Calculated properties

According to RPBE on rescaled PBEsol geometries, the close-packed A-step edge (square microfacet) on the (111) face of cobalt disilicide (CoSi2) (CaF2 type, unreconstructed, intact Si-Co-Si terrace layer, step height 1 layer, vicinal plane (223), terrace width 15.2 Å, 3rd lowest-energy edge (PBEsol, midpoint μ), min. CN = 4 at Co, ΔN_Si = −1 per period vs. bulk + terraces) (remark: the same calculation in r2SCAN+rVV10 missed its lab check) has a step formation energy per period at chemical potentials midway between the elemental limits of 1157 meV, an E_step per unit length (μ midway between the pure-element limits) of 303.8 meV/Å, a ledge energy per edge period in equilibrium with a pure cobalt reservoir of 839 meV and a ledge energy per edge period in equilibrium with a pure silicon reservoir of 1475 meV. At the HSE06+rVV10 on r2SCAN+rVV10 geometries level, one Fe atom on free-standing graphene with a divacancy (remark: not checked against measurements; may not be converged; leaving the opening costs more) shows a trans-sheet penetration energy barrier measured from the as-landed position of 0.06 eV.